Q: What does r²SCAN give for Ta5Ra2O9 (space group P4/mmm, tetragonal)?
A: The ΔEf is -2.77 eV per atom.

Q: What does r²SCAN give for ScAsS (space group P21/m, monoclinic)?
A: The computed band-gap energy is 0.00 eV.

Q: What does r²SCAN give for the (110) surface plane of NiY2BaO5 (space group Immm, orthorhombic) (remark: may be polar)?
A: The γ_surf is 1.10 J/m^2.

Q: What does r²SCAN give for Os2TaTm (space group P4/mmm, tetragonal)?
A: The volume is 17.3 Å³ per atom.

Task: estimate the r2SCAN, with independent particles result for Ru2Ba3O9 (space group R-3c, rhombohedral).
Answer: film extinction coefficient at 365 nm 0.98 and film refractive index at 365 nm 2.20

Q: What does a fit to the RPA's screening (on r2SCAN's bands) give for ordered CdTe0.75S0.25 (space group P3m1, trigonal)?
A: The inverse screening radius is 1.15 Å⁻¹.

Q: What does r²SCAN give for the (110) surface plane of Ti10SrK2O22 (space group Cm, monoclinic)?
A: The γ_surf is 0.92 J/m^2.

Task: estimate the r²SCAN result for Mo3Si4 (space group I4/mmm).
Answer: net magnetic moment μ 0.00 Bohr magnetons per atom

Task: estimate the GGA-PBEsol result for the (01-12) surface plane of Al7Au3Ho (space group R-3c, rhombohedral).
Answer: γ_surf 1.45 J/m^2

Q: What does r²SCAN give for AlY (space group Cmcm, orthorhombic) (spin polarization neglected)?
A: The computed band-gap energy is 0.00 eV.

Q: What does r²SCAN give for ZnAlON (space group Pmc21)?
A: The a-axis lattice thermal conductivity at 300 K (r2SCAN, phonon BTE) is 28.86 W/m·K, the κ_lat,b (300 K, BTE, r2SCAN) is 22.19 W/m·K, the κph ∥ c (300 K, BTE, r2SCAN) is 25.91 W/m·K, the Λ at κ_cum/κL = 0.5 (r2SCAN phonon BTE, 300 K) is 177.3 nm, the isotopically pure average lattice thermal conductivity at 300 K (r2SCAN, BTE) is 26.63 W/m·K and the 4-phonon to total scattering rate ratio for heat-carrying modes (phonon BTE, r2SCAN, 300 K) is 8.5 %.

Q: What does r²SCAN give for the (100) surface plane of IrMnZr (space group Imma, orthorhombic)?
A: The γ_surf is 2.24 J/m^2.

Task: estimate the isotropic Eliashberg theory in r2SCAN result for Ni5ZrB2 (space group Immm, orthorhombic).
Answer: isotropic Eliashberg Tc 0.0 K

Task: estimate the full matrix elements in PBEsol, on HSE06's bands result for RbAgO2 (space group Cmcm).
Answer: electron mobility calculated with full electron–phonon matrix elements 5 cm²/Vs

Task: estimate the r2SCAN+rVV10 result for CsP3O8 (space group P-3, trigonal).
Answer: net magnetic moment μ 0.00 Bohr magnetons per atom

Q: What does r2SCAN+rVV10 give for Hg2MgTe3 (space group Imm2, orthorhombic)?
A: The volumetric mass density is 6.53 g cm⁻³, the energy relative to competing phases is 13 meV atom⁻¹ and the E_coh per atom is 2.24 eV per atom.